Calculated properties

rhombohedral GaAl$_{4}$P$_{2}$As$_{3}$ (R3m, no. 160) was studied in PBEsol, where its formation enthalpy equals -0.46 eV per atom.